- MoOI2 surface species on a Mo5Si3(110) slab with silicon termination: RPBE//rev-vdW-DF2 (remark: the same calculation in rev-vdW-DF2 missed its lab check) adsorption energy (negative if bound) -2.92 eV, formation energy (against Mo(s), HI(g), H2O(g) and H2(g)) -2.49 eV
- Si2H6 on the Si-terminated TiSi2(111) slab (Strukturbericht C54, initial Cl adatom density 10.3 per nm²), in-plane cell area 1.36 nm²: RPBE//rev-vdW-DF2 (remark: the same calculation in rev-vdW-DF2 missed its lab check on clean surfaces; the surface itself rearranges; the layer rearranges into a lower form than its reference; an adsorbed state may be short-lived; it may split as it lands; the layer has a lower arrangement that the search missed; may include a further rebuilding of the surface) adsorption energy (negative if bound) 0.18 eV